{"formula": "SrN2O6 (100) on top of Si (100)", "xc": "r²SCAN+rVV10", "work of separation [J/m²]": 1.30, "shortest distance across [Å]": 1.59, "interface dipole [eV]": -0.338}
{"formula": "Mg (10-10) on top of SrCaSn (101), fit 2", "xc": "r²SCAN+rVV10", "remark": "this method failed a lab check: work of separation", "work of separation [J/m²]": 1.14}
{"formula": "monoclinic HfO2 (111) on top of AgCu2PS4 (010)", "xc": "r²SCAN+rVV10", "work of separation [J/m²]": 0.564, "shortest distance across [Å]": 1.99, "interface dipole [eV]": -0.128}
{"formula": "Re (10-11) on top of Mg4Ta2O9 (0001)", "xc": "r²SCAN+rVV10", "remark": "this method failed a lab check: work of separation", "work of separation [J/m²]": 1.15}
{"formula": "BaAl2Te4 (100) on top of Y2SiO5 (20-1)", "xc": "r²SCAN+rVV10", "work of separation [J/m²]": 0.558, "shortest distance across [Å]": 2.55, "interface dipole [eV]": 0.651}
{"formula": "B4C (010) on top of As2Te3 (100)", "xc": "r²SCAN+rVV10", "work of separation [J/m²]": 1.19, "shortest distance across [Å]": 2.04, "interface dipole [eV]": 0.129}
{"formula": "Sr on CdS(000-1)", "xc": "r²SCAN with HSE06 band edges", "remark": "this method failed a lab check: a barrier's change between two contacts on one III–V crystal; this method failed a lab check: a barrier's change between two nitrides or other such compounds on Si or Ge", "electron barrier [eV]": -0.527, "hole barrier [eV]": 2.69}
{"formula": "wolframite indium orthotantalate", "sg": "P2/c, monoclinic", "xc": "G0W0 with the Bethe-Salpeter equation (from r²SCAN)", "energy of the lowest direct exciton by G0W0 and the Bethe-Salpeter equation [eV]": 5.25, "calculated binding energy of the exciton that the optical gap counts [eV]": 0.66}
{"formula": "Ba2ZrS4 (001) on a Cu3TaSe4 (100) substrate", "xc": "r²SCAN+rVV10 with HSE06 band edges", "valence offset (film less substrate) [eV]": -0.241, "conduction offset (film less substrate) [eV]": -1.27}
{"formula": "Ta3Si/HfO2 gate stack", "xc": "r²SCAN with HSE06 band edges", "remark": "a learned potential made the glass; doubtful", "hole barrier [eV]": 4.06}
{"formula": "GaAs/In0.3125Al0.125Ga0.5625As0.0625P0.9375 (substrate: GaAs(001))", "xc": "HSE06+SOC", "electron barrier from the first layer into the second [eV]": 0.287, "hole barrier from the first layer into the second [eV]": 0.435, "calculated first layer's gap [eV]": 1.30, "calculated second layer's gap [eV]": 2.03}
{"formula": "TiSi2 (010) [Cmcm] on top of rhombohedral Ga2O3 (0001)", "xc": "r²SCAN+rVV10", "shortest distance across [Å]": 2.14, "interface dipole [eV]": -0.257}